DFT results

Crystal, Symmetry, Functional, Result, observed
tetragonal Na₂Si₃O₇ (sodium trisilicate), No. 113, r2SCAN meta-GGA, magnetization M 0.00 μB/atom, -
Sr2PdBON, P4/nmm, r2SCAN+rVV10, magnetization M 0.00 μB/atom, -
orthorhombic gadolinium molybdate, -, r2SCAN meta-GGA, density ρ 4.53 g/cm^3; formation energy with respect to competing phases 9 meV per atom; E_coh 6.16 eV per atom, Gd2Mo3O12 (phase not stated): density 4.6 g/cm³
rhombohedral Hf₂W₃Ru(21-31) surface, No. 166, r2SCAN meta-GGA, work function 3.81 eV, -
tetragonal TaW₁₀Mo₃As, No. 99, r2SCAN meta-GGA, density ρ 16.51 g/cm^3; formation energy with respect to competing phases 37 meV per atom; density of states at the Fermi level 0.39 per eV per atom, -
trigonal Bi₄ThO₁₂, No. 162, r2SCAN+rVV10, magnetization M 0.00 μB/atom, -
orthorhombic Sc₄RuCl₆(110) surface, No. 55, r2SCAN+rVV10, valence band maximum below the vacuum level 4.22 eV, -
cubic Pb₂Mn₂O₇, No. 227, r2SCAN meta-GGA, density ρ 8.33 g/cm^3; formation energy with respect to competing phases 85 meV per atom; E_coh 4.45 eV per atom; density of states at the Fermi level 0.25 per eV per atom, -
monoclinic Sr₂IrTaO₆, No. 14, r2SCAN meta-GGA, G 73 GPa; elastic modulus (E) 194 GPa, -
tetragonal Li₂Ti₅Fe₄, No. 139, "a learned potential, on a structure that the potential relaxed and DFT didn't", "MLIP-relaxed volume (no DFT relaxation) 14.53 Å3/atom; MLFF formation energy E_form of the MLFF-optimised structure without DFT re-optimisation -0.119 eV per atom; ML-potential decomposition energy (negative if stable, structure relaxed by the potential and not by DFT) 106 meV per atom", -
orthorhombic Ba₃GaN₃(010) surface, No. 63, r2SCAN meta-GGA, valence band maximum below the vacuum level 2.62 eV, -
orthorhombic MgSi₂O₅, No. 52, HSE06 hybrid DFT, calculated band gap 6.83 eV, -